formula  space group  system  functional  result  lab value
InGa3P3Sb  Pm  Pb atom occupying an In lattice site, 1 in 4  PET-OMat-S (machine-learned potential)  substitution energy 1.17 eV  -
Sc2S3  Fddd  Cd atom occupying a Sc lattice site (site 1 of 2), 1 in 16  HSE06  calculated widest DOS gap near the Fermi level EF 2.020 eV; calculated E_LUMO − E_HOMO 0.000 eV  undoped Sc2S3 (Fddd): band gap = 2.8 eV
SiTe  Cmc21  -  r²SCAN+D3(BJ)  calculated smallest valence-to-conduction band gap at the same k-point 0.757 eV  -
Mg2Ir5AlB2  P4/mbm  Pt substituting for Ir (4-fold site), 1 in 20  HSE06  average DOS within approximately ±0.4 eV of the Fermi level 0.182 states/eV per atom  -